DFT results

* aqueous [Mg(H2O)6]²⁺, octahedral, singlet: ωB97M-V/SMD//B3LYP-D4 with no outer waters intrinsic atomic orbital charge on Mg 1.67 e, mean intrinsic atomic orbital charge per water ligand 0.06 e, intrinsic atomic orbital charge on the most positive H 0.436 e
* [Mg(C<sub>6</sub>H<sub>4</sub>O<sub>2</sub>)(H<sub>2</sub>O)<sub>4</sub>](aq), octahedral, singlet, ligand bound by 2 phenolic O; ligand, in any protonation state: catecholate: ωB97M-V/SMD//B3LYP-D4 with no outer waters intrinsic atomic orbital charge on Mg 1.65 e, intrinsic atomic orbital charge on the catecholate ligand -1.84 e, mean intrinsic atomic orbital charge per water ligand 0.05 e, intrinsic atomic orbital charge on the most positive H 0.432 e